We ran ωB97M-V//ωB97X-D3(BJ) on gaseous MgH(NHMe) (name: hydrido(methylamido)magnesium) and found that its energy of the relaxed cation relative to the cation at the neutral geometry is -0.27 eV. When cyclo[C(CH3)N(CH3)SiHN(CH3)] adsorbed on Ir(111) is calculated with rev-vdW-DF2, the total net Bader charge summed over the adsorbate atoms is 0.56 e, the ΔWF on adsorption, 1.03 nm² per adsorbate is -1.54 eV and the highest harmonic vibrational frequency of the adsorbate is 3039 1/cm.